Ba3Zn2Ga2 (#12) was studied in r²SCAN, where its width of hyperbolic range equals 0.00 eV and its mean interband ε2 from 800 to 2500 nm equals 29.
CrRh5Pt2 (#139) was studied in r²SCAN, where its nearest neighbours (Cr–Rh) equals 2.65 Å, its nearest neighbours (Rh–Rh) equals 2.65 Å and its nearest neighbours (Pt–Pt) equals 2.70 Å.